Computed values

Task: estimate the PBEsol result for Lu-doped antipolar orthorhombic Pbca ZrO2 with 6.25% Lu on the cation sites and 1.56% charge-compensating O vacancies on the O sites (on a (111) polar-phase template at -2% epitaxial strain, in its own energetically favored orientation, one Zr30Lu2O63 quasirandom configuration) (remark: not checked against measurements).
Answer: smallest pseudocubic lattice constant 4.999 Å, pseudocubic lattice parameter bpc, with apc ≤ bpc ≤ cpc 5.064 Å and largest of the three pseudocubic cell lengths 5.214 Å

Q: What does r²SCAN+rVV10 give for antipolar orthorhombic (Pbca) HfO2 with La on 6.25% of the cation sites and compensating vacancies on 1.56% of the O sites (clamped to the polar phase's (001) plane at 0% biaxial strain, in its own lowest orientation, one quasi-random Hf30La2O63 cell) (remark: not checked against measurements)?
A: The smallest pseudocubic lattice constant is 5.043 Å, the pseudocubic lattice parameter bpc, with apc ≤ bpc ≤ cpc is 5.080 Å and the largest of the three pseudocubic cell lengths is 5.263 Å.

Task: estimate the r2SCAN result for Ce-doped polar orthorhombic HfO2 (Pca2₁) with Ce on 12.5% of cation sites (on a (111) polar-phase template at +2% epitaxial strain, in its own energetically favored orientation, one Hf28Ce4O64 quasirandom configuration) (remark: not checked against measurements).
Answer: smallest pseudocubic lattice constant 5.130 Å, pseudocubic lattice parameter bpc, with apc ≤ bpc ≤ cpc 5.155 Å and largest of the three pseudocubic cell lengths 5.337 Å

Task: estimate the LDA result for Hf0.5Zr0.5O2:Sr (Pca2₁, 6.25% cation-site substitution, 3.12% of O sites vacant for charge balance) (on a (001) polar-phase template at +2% epitaxial strain, in its own energetically favored orientation, one Hf15Zr15Sr2O62 quasirandom configuration) (remark: not checked against measurements).
Answer: smallest pseudocubic lattice constant 4.946 Å, pseudocubic lattice parameter bpc, with apc ≤ bpc ≤ cpc 5.102 Å and largest of the three pseudocubic cell lengths 5.324 Å

Task: estimate the r2SCAN result for antipolar orthorhombic (Pbca) HfO2 with Sc on 6.25% of the cation sites and compensating vacancies on 1.56% of the O sites (clamped to the polar phase's (111) plane at +2% biaxial strain, in its own lowest orientation, one quasi-random Hf30Sc2O63 cell) (remark: not checked against measurements).
Answer: smallest pseudocubic lattice constant 5.063 Å, pseudocubic lattice parameter bpc, with apc ≤ bpc ≤ cpc 5.104 Å and largest of the three pseudocubic cell lengths 5.281 Å

Q: What does PBEsol give for the nonpolar orthorhombic Pbcn polymorph of Hf0.5Zr0.5O2 at cation fractions of 6.25% Y and 3.12% W (σ = 0, single SQS configuration, Zr15Hf14Y2WO64) (remark: not checked against measurements)?
A: The smallest pseudocubic lattice constant is 4.962 Å, the pseudocubic lattice parameter bpc, with apc ≤ bpc ≤ cpc is 5.209 Å and the largest of the three pseudocubic cell lengths is 5.704 Å.

Task: estimate the r²SCAN+rVV10 result for monoclinic (P21/c) ZrO2 with Y on 3.12% of the cation sites and H on 1.56% of the anion sites (stress-free, one quasi-random Zr31YO63H cell) (remark: not checked against measurements).
Answer: smallest pseudocubic lattice constant 5.143 Å, pseudocubic lattice parameter bpc, with apc ≤ bpc ≤ cpc 5.228 Å and largest of the three pseudocubic cell lengths 5.308 Å

Q: What does r2SCAN give for Pca2₁ ZrO2 with Al on 6.25% and Ta on 6.25% of the cation sites (on a (001) polar-phase template at +2% epitaxial strain, in its own energetically favored orientation, one Zr28Al2Ta2O64 quasirandom configuration) (remark: not checked against measurements)?
A: The smallest pseudocubic lattice constant is 4.991 Å, the pseudocubic lattice parameter bpc, with apc ≤ bpc ≤ cpc is 5.131 Å and the largest of the three pseudocubic cell lengths is 5.401 Å.